Simulation summary

Within r2SCAN+rVV10, monoclinic MnSnS₄ (No. 10) is found to have an electron band mass of 0.72 m0. Within r2SCAN+U, cubic K₂NaCo(NO₂)₆ (No. 202) is found to have an electron band mass of 3.50 m0. monoclinic AgCr₃O₈ (No. 12) was studied in r2SCAN+U, where its electron band mass equals 7.50 m0. monoclinic Rb₃Pm₂ScTe₆ (No. 12) was studied in r2SCAN+rVV10, where its electron band mass equals 0.58 m0. Within DFT-r2SCAN, Pm2P3N7 (C2/c) is found to have an electron band mass of 1.10 m0. Within r2SCAN+U, tetragonal ScSnMoO₆ (No. 102) is found to have an electron band mass of 7.00 m0. Within DFT-r2SCAN, rhombohedral K₂Zn(SeO₃)₂ (No. 166) is found to have an electron band mass of 0.83 m0. Within r2SCAN+rVV10, C4H12CuN10O2 (P21/c) is found to have an electron band mass of 35.00 m0. monoclinic Na₃HoTm₂S₆ (No. 12) was studied in DFT-r2SCAN, where its electron band mass equals 0.54 m0. KTlCuBr6 (P1) was studied in r2SCAN+rVV10, where its electron band mass equals 11.00 m0. Within DFT-r2SCAN, Ca2MnS3 (Pnma) is found to have an electron band mass of 0.79 m0. TlBr4 (C2/m) was studied in r2SCAN+rVV10, where its electron band mass equals 2.10 m0. Within r2SCAN+rVV10, monoclinic C₉H₄Ag₂N₂O₃ (No. 15) is found to have an electron band mass of 1.10 m0. orthorhombic LiAgMgF₄ (No. 74) was studied in DFT-r2SCAN, where its electron band mass equals 0.67 m0. KSrY(BO3)2 (P21/m) was studied in DFT-r2SCAN, where its electron band mass equals 0.55 m0. Within r2SCAN+rVV10, orthorhombic RbGdMnS₃ (No. 63) is found to have an electron band mass of 3.00 m0.